First-principles data

1. ilmenite-type ZnSnO3 (0001) [R-3, rhombohedral], 9.5 Å thin film: rigid-ion Morse (force field) surface energy 0.9 J/m2
2. hcp Pt (11-20) [P63/mmc, hexagonal], 8.3 Å thin film: PW91 (remark: doubtful: it includes the strain energy of another functional's geometry) surface energy 1.9 J/m2; vs observed: Pt (Fm-3m): mean surface energy 2.28 J/m² (polycrystal)